First-principles data

[DFT-PBEsol] SrMgScPt2 (I-4m2): incompressibility = 83 GPa